Simulation summary

crystal & symmetry & system & functional & result \\
\hline
tetragonal ordered Ta0.25Nb0.75Ru(100) & #123 & top layer a half-occupied layer of Ru, then TaNb3 & r2SCAN meta-GGA & displacement of surface ruthenium atoms away from the middle of the slab -0.25 Å \\
Zr3Al4C6 & R-3m & (10-17) surface, ending in Al over C and C & r2SCAN meta-GGA & displacement of surface aluminum atoms away from the middle of the slab -0.24 Å \\